Calculated properties

Formula; Case; Functional; Remark; Segregation energy at the most stable site, relative to a substitutional site in bulk Cu (negative = favorable segregation) [eV]
Al at the Σ27(115)[1-10] STGB in fcc Cu; 1.00 nm² per solute atom; RPBE; the same calculation in r2SCAN missed its lab check; -0.06